* Ca3YGa4 in P4/mmm: r²SCAN permittivity at 633 nm (ε1) -3.5, permittivity at 633 nm (ε2) 20
* MgIn5Ga2 in I4/mmm: r²SCAN permittivity at 633 nm (ε1) -40, permittivity at 633 nm (ε2) 19